## Ru2IrCo (space group P-6m2)
r²SCAN results
E_f: 0.11 eV atom⁻¹

## triclinic LaY5SbAs5 (space group P1, no. 1)
PET-OMAD-S (machine-learned potential) results
E_f: -1.47 eV atom⁻¹

## orthorhombic ordered Ta0.75Nb0.25O2F (space group Pmm2, no. 25)
GGA-PBEsol results
E_f: -3.00 eV atom⁻¹

## monoclinic Y5TeSe5 (space group C2/m, no. 12)
GGA-PBEsol results
E_f: -1.80 eV atom⁻¹

## orthorhombic TaPt2Si3 (space group Pmc21, no. 26)
MACE-MPA-0 (machine-learned potential) results
E_f: -0.62 eV atom⁻¹

## monoclinic Sr4Ir2CdIn3 (space group Cm, no. 8)
MACE-MPA-0 (machine-learned potential) results
E_f: -0.35 eV atom⁻¹

## cubic K2NaUCl6 (space group Fm-3m, no. 225)
OFR2 results
E_f: -1.92 eV atom⁻¹

## orthorhombic GaAlS3 (space group Pnma, no. 62)
SCAN results
remark: doubtful: it includes the strain energy of another functional's geometry
E_f: -1.05 eV atom⁻¹

## rhombohedral Co2NiCu2 (space group R-3m, no. 166)
PET-OMat-S (machine-learned potential) results
E_f: 0.06 eV atom⁻¹

## rhombohedral Sn2PtSe6 (space group R-3, no. 148)
rev-vdW-DF2 results
E_f: -0.40 eV atom⁻¹

## In3Ga3STe5 (space group Cm), sheet, 1 layer
r²SCAN+D4 results
remark: doubtful: it includes the strain energy of another functional's geometry
E_f: -0.41 eV atom⁻¹

## ZrBi (space group P4/nmm)
LDA results
remark: doubtful: it includes the strain energy of another functional's geometry
E_f: -0.42 eV atom⁻¹

## cubic TiNb (space group Pm-3m, no. 221)
MS0 results
remark: doubtful: it includes the strain energy of another functional's geometry
E_f: 0.10 eV atom⁻¹

## K2CdSnS4 (space group C2)
LDA results
remark: doubtful: it includes the strain energy of another functional's geometry
E_f: -0.92 eV atom⁻¹

## tetragonal Ta4Mo5 (space group I4/mmm, no. 139)
rev-vdW-DF2 results
remark: doubtful: it includes the strain energy of another functional's geometry
E_f: -0.12 eV atom⁻¹

## tetragonal Ti2W2CN (space group I-4m2, no. 119)
optPBE-vdW results
remark: doubtful: it includes the strain energy of another functional's geometry
E_f: -0.60 eV atom⁻¹

## orthorhombic BaMgAg (space group Pnma, no. 62)
rev-vdW-DF2 results
remark: doubtful: it includes the strain energy of another functional's geometry
E_f: -0.25 eV atom⁻¹

## tetragonal BaGa (space group I4/mmm, no. 139)
r²SCAN+D4+SOC results
remark: doubtful: it includes the strain energy of another functional's geometry
E_f: -0.43 eV atom⁻¹

## triclinic Hg2ZnCd3S2Se4 (space group P1, no. 1)
PET-OMat-S+D3(BJ) (machine-learned potential) results
E_f: -0.47 eV atom⁻¹

## RaTe (space group Fm-3m)
GGA-PBEsol results
E_f: -1.65 eV atom⁻¹

## monoclinic InCuHfS3 (space group P21/m, no. 11)
GGA-PBEsol results
E_f: -0.97 eV atom⁻¹

## hexagonal LiCo6Ge6 (space group P6/mmm, no. 191)
HSE results
remark: doubtful: it includes the strain energy of another functional's geometry
E_f: -0.01 eV atom⁻¹

## monoclinic Sc5GeSe5 (space group C2/m, no. 12)
GGA-PBEsol results
E_f: -1.61 eV atom⁻¹

## tetragonal PtAgCu2 (space group P4/mmm, no. 123)
LDA results
remark: doubtful: it includes the strain energy of another functional's geometry
E_f: -0.03 eV atom⁻¹